1. SiC [F-43m, no. 216], 1/6[11-2](111) slip, glide set, biaxially stretched by 2% parallel to the slip plane: r²SCAN (remark: not checked against measurements) γus (normal relaxation only) 2752 mJ/m², fractional slip displacement at the energy maximum, relaxed only along the plane normal 0.5, peak restoring shear stress from the GSFE curve, normal-only relaxation 48.11 GPa, generalized stacking fault energy (GSFE) at the end of the slip path, relaxed only normal to the fault plane 39.6 mJ/m²
2. GaAs [P6_3mc, no. 186], 1/3[-12-10](10-10) slip, d = 2.31 Å between the atomic planes on either side of the cut: r²SCAN (remark: not checked against measurements) γus (normal relaxation only) 1288 mJ/m², fractional slip displacement at the energy maximum, relaxed only along the plane normal 0.5, peak restoring shear stress from the GSFE curve, normal-only relaxation 10.87 GPa
3. CdTe [F-43m, no. 216], 1/6[11-2](111) slip, glide set, n = 2×10²⁰ cm⁻³: LDA on r2SCAN geometries (remark: not checked against measurements) γus (normal relaxation only) 600 mJ/m², generalized stacking fault energy (GSFE) at the end of the slip path, relaxed only normal to the fault plane 16.3 mJ/m²
4. CaF2 [Fm-3m, no. 225], 1/2[1-10](110) slip, d = 1.92 Å between the atomic planes on either side of the cut: r²SCAN (remark: not checked against measurements) γus (normal relaxation only) 1472 mJ/m², fractional slip displacement at the energy maximum, relaxed only along the plane normal 0.5, peak restoring shear stress from the GSFE curve, normal-only relaxation 16.19 GPa
5. CoSi2 [Fm-3m], slip by 1/2[1-10] on (111), between atomic planes 1.53 Å apart: PBEsol on r2SCAN geometries (remark: not checked against measurements) unstable stacking energy, atoms relaxed laterally as well as along the fault normal 1419 mJ/m²
6. BN [P63mc], slip by 1/3[2-1-10] on (0001), in the shuffle set: PBEsol on r2SCAN geometries (remark: not checked against measurements) unstable stacking energy, atoms relaxed laterally as well as along the fault normal 6776 mJ/m²
7. Cu3Au [Pm-3m, no. 221], 1/2[1-10](111) slip, d = 2.16 Å between the atomic planes on either side of the cut: r²SCAN (remark: not checked against measurements) unstable stacking energy, atoms relaxed laterally as well as along the fault normal 295 mJ/m², normalized displacement at the GSFE curve maximum, with sideways relaxation also allowed 0.73
8. AlN [F-43m], slip by 1/2[110] on (001), between atomic planes 1.09 Å apart: LDA on r2SCAN geometries (remark: not checked against measurements) γus (normal relaxation only) 5148 mJ/m²
9. Ru [Fm-3m, no. 225], 1/6[11-2](111) slip, 3% compressive strain normal to the plane, including the work done against the constant normal stress: r²SCAN (remark: not checked against measurements) γus (normal relaxation only) 629 mJ/m², fractional slip displacement at the energy maximum, relaxed only along the plane normal 0.45, peak restoring shear stress from the GSFE curve, normal-only relaxation 13.93 GPa, generalized stacking fault energy (GSFE) at the end of the slip path, relaxed only normal to the fault plane -830 mJ/m²
10. Cu3Pt [Pm-3m], slip by 1/2[1-10] on (111), between atomic planes 2.13 Å apart: PBEsol on r2SCAN geometries (remark: not checked against measurements) unstable stacking energy, atoms relaxed laterally as well as along the fault normal 307 mJ/m²
11. CoAl [Pm-3m], slip by 1/2[1-11] on (110): LDA on r2SCAN geometries (remark: not checked against measurements) unstable stacking energy, atoms relaxed laterally as well as along the fault normal 1321 mJ/m²
12. AlP [F-43m, no. 216], 1/2[1-10](111) slip, shuffle set: LDA on r2SCAN geometries (remark: not checked against measurements) unstable stacking energy, atoms relaxed laterally as well as along the fault normal 1058 mJ/m²
13. CdSe [P6_3mc, no. 186], 1/3[-12-10](10-10) slip, cut through the narrow interlayer gap, 1.25 Å wide: r²SCAN (remark: not checked against measurements) unstable stacking energy, atoms relaxed laterally as well as along the fault normal 833 mJ/m², normalized displacement at the GSFE curve maximum, with sideways relaxation also allowed 0.5
14. GaN [F-43m, no. 216], 1/2[1-10](111) slip, glide-set plane: HSE06 on r2SCAN geometries (remark: not checked against measurements; the cell has little or no gap) γus (normal relaxation only) 7119 mJ/m²
15. InSb [F-43m], slip by 1/2[1-10] on (111), in the glide set: LDA on r2SCAN geometries (remark: not checked against measurements) γus (normal relaxation only) 2256 mJ/m²
16. ZnO [P6_3mc, no. 186], 1/3[1-100](0001) slip, slip between the narrowly spaced planes (glide set), 3% out-of-plane tension, p–V-type work against that constant normal stress counted: HSE06 on r2SCAN geometries (remark: not checked against measurements) γus (normal relaxation only) 871 mJ/m², generalized stacking fault energy (GSFE) at the end of the slip path, relaxed only normal to the fault plane 64.5 mJ/m²
17. Sn [I4_1/amd, no. 141], slip along [001] on the (110) plane: r²SCAN (remark: not checked against measurements) γus (normal relaxation only) 295 mJ/m², fractional slip displacement at the energy maximum, relaxed only along the plane normal 0.5, peak restoring shear stress from the GSFE curve, normal-only relaxation 2.89 GPa
18. Os [P6_3/mmc, no. 194], 1/3[1-100](0001) slip, 3% out-of-plane tensile strain, with work against the resulting constant stress counted in the energy: RPBE on r2SCAN geometries (remark: not checked against measurements) γus (normal relaxation only) 886 mJ/m², generalized stacking fault energy (GSFE) at the end of the slip path, relaxed only normal to the fault plane 524 mJ/m²
19. InAs [F-43m, no. 216], 1/2[110](001) slip, d = 1.53 Å between the atomic planes on either side of the cut: PBEsol on r2SCAN geometries (remark: not checked against measurements) γus (normal relaxation only) 1366 mJ/m²
20. MgO [Fm-3m, no. 225], 1/2[1-10](110) slip, 3% out-of-plane tensile strain, with work against the resulting constant stress counted in the energy: HSE06 on r2SCAN geometries (remark: not checked against measurements) γus (normal relaxation only) 748 mJ/m²
21. InP [F-43m, no. 216], 1/6[11-2](111) slip, glide-set plane, p-type with a carrier density of 2×10²⁰ cm^-3: HSE06 on r2SCAN geometries (remark: not checked against measurements) γus (normal relaxation only) 1055 mJ/m², generalized stacking fault energy (GSFE) at the end of the slip path, relaxed only normal to the fault plane 16.4 mJ/m²
22. Al [Fm-3m, no. 225], 1/2[1-10](111) slip: PBEsol on r2SCAN geometries (remark: not checked against measurements) unstable stacking energy, atoms relaxed laterally as well as along the fault normal 169 mJ/m²
23. RuAl [Pm-3m, no. 221], slip along [001] on the (110) plane: RPBE on r2SCAN geometries (remark: not checked against measurements; the true top may lie between two points) unstable stacking energy, atoms relaxed laterally as well as along the fault normal 914 mJ/m²
24. InN [P6_3mc, no. 186], 1/3[1-100](0001) slip, glide set, biaxially compressed by 2% parallel to the slip plane: LDA on r2SCAN geometries (remark: not checked against measurements) γus (normal relaxation only) 1587 mJ/m², generalized stacking fault energy (GSFE) at the end of the slip path, relaxed only normal to the fault plane 55.4 mJ/m²
25. CdS [P63mc], slip by 1/3[1-100] on (0001), in the glide set, under 3% tensile strain along the plane's normal, counting the work against that constant stress: r²SCAN (remark: not checked against measurements) γus (normal relaxation only) 540 mJ/m², fractional slip displacement at the energy maximum, relaxed only along the plane normal 0.5, peak restoring shear stress from the GSFE curve, normal-only relaxation 7.47 GPa, generalized stacking fault energy (GSFE) at the end of the slip path, relaxed only normal to the fault plane 12.6 mJ/m²
26. BeO [P63mc], slip by 1/3[-12-10] on (10-10), between atomic planes 1.54 Å apart, under 2% tensile biaxial strain in the plane: r²SCAN (remark: not checked against measurements) γus (normal relaxation only) 2741 mJ/m², fractional slip displacement at the energy maximum, relaxed only along the plane normal 0.5, peak restoring shear stress from the GSFE curve, normal-only relaxation 35.32 GPa
27. CoSi [P213], slip by [100] on (001), between atomic planes 1.28 Å apart: RPBE on r2SCAN geometries (remark: not checked against measurements) γus (normal relaxation only) 2017 mJ/m²
28. NiGe [Pnma, no. 62], slip along [010] on the (101) plane, slip between adjacent atomic layers 1.47 Å apart, cell setting with b < a < c: RPBE on r2SCAN geometries (remark: not checked against measurements) γus (normal relaxation only) 1045 mJ/m²
29. PdSi [Pnma, no. 62], slip along [010] on the (101) plane, slip between adjacent atomic layers 1.55 Å apart, cell setting with b < a < c: RPBE on r2SCAN geometries (remark: not checked against measurements) unstable stacking energy, atoms relaxed laterally as well as along the fault normal 815 mJ/m²
30. ZrN [Fm-3m, no. 225], 1/2[1-10](110) slip, biaxially compressed by 2% in the plane: LDA on r2SCAN geometries (remark: not checked against measurements) γus (normal relaxation only) 1718 mJ/m²
31. IrAl [Pm-3m, no. 221], slip along [001] on the (110) plane, 3% out-of-plane tensile strain, with work against the resulting constant stress counted in the energy: LDA on r2SCAN geometries (remark: not checked against measurements) unstable stacking energy, atoms relaxed laterally as well as along the fault normal 481 mJ/m²
32. ZnSe [F-43m], slip by 1/2[1-10] on (111), in the shuffle set: r²SCAN (remark: not checked against measurements) unstable stacking energy, atoms relaxed laterally as well as along the fault normal 758 mJ/m², normalized displacement at the GSFE curve maximum, with sideways relaxation also allowed 0.5